Calculated properties

We ran PET-OMat-S (machine-learned potential) on NaCl-type magnesium telluride (rock-salt (B1) input geometry) and found that its E − E_ZB is 63.48 meV per atom.
When 2H-gallium monophosphide is calculated with r²SCAN, the E − E_ZB is 9.62 meV per atom.
When B1 indium monophosphide is calculated with GGA-PBE (remark: doubtful: it includes the strain energy of another functional's geometry), the E − E_ZB is 240.8 meV per atom.
We ran PET-OMat-S (machine-learned potential) on wurtzite zinc monoselenide [P6₃mc] (remark: doubtful: it includes the strain energy of another functional's geometry) and found that its E − E_ZB is 1.76 meV per atom.
When wurtzite zinc telluride [P6₃mc] is calculated with PBE+D3(BJ), the E − E_ZB is 6.30 meV per atom.
We ran r²SCAN on rock-salt boron monophosphide (remark: doubtful: it includes the strain energy of another functional's geometry) and found that its E − E_ZB is 1228 meV per atom.
We ran GFN1-xTB (tight binding) on aluminum monophosphide [P6₃/mmc] and found that its E − E_ZB is 219.4 meV per atom.
When BeSe [Fm-3m] is calculated with GGA-PBEsol, the E − E_ZB is 478.1 meV per atom.